Simulation summary

C22H20N2O18U2 (P-1) by DFT-r2SCAN => r2SCAN band gap without spin-orbit coupling 2.22 eV
Na3ScU2N6 (sodium scandium uranium nitride) (C2/m) by DFT-r2SCAN => r2SCAN band gap without spin-orbit coupling 1.39 eV
ThZnAsN (R-3m) by DFT-r2SCAN => r2SCAN band gap without spin-orbit coupling 0.97 eV
Rb2SeCl6 (Fm-3m) by DFT-r2SCAN => r2SCAN band gap without spin-orbit coupling 2.56 eV
SiO2 (P2/c) by DFT-r2SCAN => r2SCAN band gap without spin-orbit coupling 6.51 eV [measured: SiO2 (amorphous, fused silica): band gap 9.0 eV (298 K)]
CsGa3(SeO3)2F6 (P6_3mc) by DFT-r2SCAN => r2SCAN band gap without spin-orbit coupling 5.86 eV
TlYCl6 (thallium yttrium chloride) (R-3) by DFT-r2SCAN => r2SCAN band gap without spin-orbit coupling 2.43 eV
C9H21O4P (P6_3) by DFT-r2SCAN => r2SCAN band gap without spin-orbit coupling 6.11 eV